Within r2SCAN meta-GGA, the (100) surface of Au9Sn (space group C2/m) (4.7 Å film) is found to have a surface energy of 0.9 J/m². S substituting for N in Hf2InN (space group R-3m) (1 in 7) was studied in DFT (PBEsol), where its substitution energy equals 1.8 eV.